Calculated properties

rev-vdW-DF2//r2SCAN+rVV10 predicts that the reaction O(surface) + H2S(g) → S(surface) + H2O(g) on initially bare α-Al2O3(1-102), after replacing 8.2 O per nm² by S (1.22 nm² surface cell) (remark: not checked against measurements; a rebuilt layer, which a real surface needn't reach) has a mean ΔE_rxn from zero up to this coverage of 0.69 eV and a mean ΔE_rxn from 6.6 nm⁻² up to this coverage of 0.79 eV. RPBE//r2SCAN+rVV10 gives the reaction H2O(g) → O(surface) + H2(g) on Ag(100) slab, initially bare, with O surface coverage of 18.1 atoms per square nanometre (1.33 nm² surface cell) (remark: r2SCAN+rVV10 missed its lab check; a rebuilt layer, which a real surface needn't reach; the slab may be too thin) a mean ΔE_rxn from zero up to this coverage of 2.33 eV. HSE06//r2SCAN+rVV10 gives the reaction O(g) → O(surface) on Ge(100)-(2×1), with one H on each dimer atom, after adsorbing 3.1 O per nm² (1.28 nm² cell) (remark: r2SCAN+rVV10 missed its lab check on metals; a rebuilt layer, which a real surface needn't reach) a mean ΔE_rxn from zero up to this coverage of -5.28 eV. rev-vdW-DF2//r2SCAN+rVV10 predicts that the reaction HF(g) → F(surface) + 1/2 H2(g) on F/GaAs(110) with 17.7 F atoms nm⁻² adsorbed on the originally clean surface (1.35 nm² surface cell) (remark: r2SCAN+rVV10 missed its lab check on metals; a rebuilt layer, which a real surface needn't reach) has a mean ΔE_rxn from zero up to this coverage of -0.51 eV. rev-vdW-DF2//r2SCAN+rVV10 predicts that the reaction 1/2 S2(g) → S(surface) on TiSi2(C54)(001), rearranged from the bare surface, at 7.7 adsorbed S per nm² (1.57 nm² surface cell) (remark: not checked against measurements; a rebuilt layer, which a real surface needn't reach) has a mean ΔE_rxn from zero up to this coverage of -2.49 eV and a mean ΔE_rxn from 5.1 nm⁻² up to this coverage of -2.04 eV. RPBE//r2SCAN+rVV10 gives the reaction HF(g) → F(surface) + 1/2 H2(g) on W(110) precovered with 0.5 ML O in threefold hollow sites (2×1), with 10.6 F/nm² then adsorbed (1.13 nm² surface cell) (remark: r2SCAN+rVV10 missed its lab check; a rebuilt layer, which a real surface needn't reach) a mean ΔE_rxn from zero up to this coverage of -0.48 eV. r2SCAN+rVV10 gives the reaction Br(g) → Br(surface) on Nb(110) slab, initially bare, with Br surface coverage of 1.1 atoms per square nanometre (0.92 nm² surface cell) (remark: this method missed its lab check) a mean ΔE_rxn from zero up to this coverage of -4.72 eV. rev-vdW-DF2//r2SCAN+rVV10 gives the reaction OH(surface) + 1/2 Cl2(g) → Cl(surface) + 1/2 O2(g) + 1/2 H2(g) on hydroxylated tetragonal SrTiO3(001) surface with SrO termination in reconstructed form, carrying OH that bridge two Sr and lattice OH, after 3.3 OH per nm² were exchanged for Cl (1.21 nm² surface cell) (remark: not checked against measurements) a mean ΔE_rxn from zero up to this coverage of 0.69 eV. rev-vdW-DF2//r2SCAN+rVV10 gives the reaction 1/2 I2(g) → I(surface) on initially bare Ru(10-10), after adsorbing 13.1 I per nm² (0.92 nm² cell) (remark: r2SCAN+rVV10 missed its lab check; a rebuilt layer, which a real surface needn't reach; its electronic state is in doubt; r2SCAN+rVV10's magnetism here may be an artefact) a mean ΔE_rxn from zero up to this coverage of -1.21 eV and a mean ΔE_rxn from 8.7 nm⁻² up to this coverage of 0.24 eV. RPBE//r2SCAN+rVV10 gives the reaction O(surface) + F2(g) → 2 F(surface) + 1/2 O2(g) on fluorinated anatase TiO2(101) slab with 5.2 terminal F nm⁻² and 5.2 bridging F nm⁻², in which 5.2 O nm⁻² have been exchanged, each for 2 F (1.16 nm² surface cell) (remark: not checked against measurements; a rebuilt layer, which a real surface needn't reach) a mean ΔE_rxn from zero up to this coverage of -4.00 eV. HSE06//r2SCAN+rVV10 gives the reaction Cl(g) → Cl(surface) on Cl/GaN(10-10) with 4.1 Cl atoms nm⁻² adsorbed on the originally clean surface (0.99 nm² surface cell) (remark: not checked against measurements) a mean ΔE_rxn from zero up to this coverage of -2.66 eV. r2SCAN+rVV10 gives the reaction HCl(g) → HCl(surface, split or whole) on initially bare (110)-oriented InP after a surface uptake of 8.2 × 10¹⁴ HCl/cm² (1.47 nm² surface cell) (remark: this method missed its lab check on metals; a rebuilt layer, which a real surface needn't reach) a mean ΔE_rxn from 6.1 nm⁻² up to this coverage of -0.82 eV. r2SCAN+rVV10 gives the reaction HF(g) → F(surface) + 1/2 H2(g) on Ir(100) slab, initially bare, with F surface coverage of 3.4 atoms per square nanometre (1.18 nm² surface cell) (remark: this method missed its lab check) a mean ΔE_rxn from zero up to this coverage of -0.26 eV. rev-vdW-DF2//r2SCAN+rVV10 gives the reaction H2S(g) → S(surface) + H2(g) on Al(100) slab, initially bare, with S surface coverage of 3.1 atoms per square nanometre (1.27 nm² surface cell) (remark: r2SCAN+rVV10 missed its lab check; a rebuilt layer, which a real surface needn't reach) a mean ΔE_rxn from zero up to this coverage of -1.86 eV. RPBE//r2SCAN+rVV10 predicts that the reaction 1/2 Cl2(g) → Cl(surface) on initially bare 4H-SiC(11-20) after adsorption of 1.9 Cl per nm² (1.07 nm² surface cell) (remark: r2SCAN+rVV10 missed its lab check on metals) has a mean ΔE_rxn from zero up to this coverage of -1.84 eV. r2SCAN+rVV10 gives the reaction HF(g) → HF(surface, split or whole) on restructured pre-fluorinated wurtzite ZnO(10-10) carrying F, following adsorption of 1.5 HF nm⁻² (1.34 nm² surface cell) (remark: not checked against measurements; a rebuilt layer, which a real surface needn't reach) a mean ΔE_rxn from zero up to this coverage of -0.93 eV and a mean ΔE_rxn from 0.7 nm⁻² up to this coverage of -0.96 eV. r2SCAN+rVV10 predicts that the reaction 1/2 N2(g) → N(surface) on N/CoSi2(111) (Si-Co-Si trilayer termination) at 16.4 N nm⁻², from the clean surface (1.10 nm² surface cell) (remark: not checked against measurements; a rebuilt layer, which a real surface needn't reach; r2SCAN+rVV10's magnetism here may be an artefact) has a mean ΔE_rxn from zero up to this coverage of -1.39 eV and a mean ΔE_rxn from 12.8 nm⁻² up to this coverage of -1.19 eV. RPBE//r2SCAN+rVV10 predicts that the reaction 1/2 F2(g) → F(surface) on F/AlN(10-10) with 6.5 F atoms nm⁻² adsorbed on the originally clean surface (0.93 nm² surface cell) (remark: not checked against measurements; a rebuilt layer, which a real surface needn't reach) has a mean ΔE_rxn from 4.3 nm⁻² up to this coverage of -5.13 eV.